First-principles data

At the r2SCAN meta-GGA level, TaO(AsO4) [Pnma, orthorhombic] shows a static relative permittivity of 18.2. At the r2SCAN+rVV10 level, Na2PtBr6 [P2_1/c, monoclinic] shows a static relative permittivity of 7.3. At the HSE06 hybrid DFT level, TmPtOS2Cl [P-3m1] (remark: 4f levels left out) shows a computed bandgap of 0.72 eV. According to r2SCAN meta-GGA, Ca4Ga3Si5 [P-6m2, hexagonal] has a ħω_p (minimum over directions) of 3.15 eV, an ω_p (maximum over directions) of 4.15 eV, an rms electron velocity at the Fermi level of 6.11 10⁵ m/s, a ρλ product of 21.9 10⁻¹⁶ Ω m², a ρ_0λ along the optimal transport axis of 19.3 10⁻¹⁶ Ω m² and a ρλ along the worst axis of 30.1 10⁻¹⁶ Ω m². At the DFT (PBEsol) level, TiHg4 [Im-3m, cubic] shows a cell volume per atom of 26.1 Å3/atom. At the r2SCAN meta-GGA level, SrIrAs [P213] shows a phonon-limited resistivity at 300 K along the most conductive direction (r2SCAN) of 42.13 μΩ cm. According to scattering in proportion to the density of states in r2SCAN with spin-orbit coupling, Hg2SeS [P-4m2, tetragonal] has a thermopower of the undoped material at 300 K with DOS-proportional scattering of -76 uV/K and a thermopower at p = 10²⁰ cm⁻³ and T = 300 K with a scattering rate proportional to the density of states of -67 uV/K. At the r2SCAN+rVV10 level, Na2ZnSnSe4 [C2] shows a net magnetization of 0.00 μB per atom.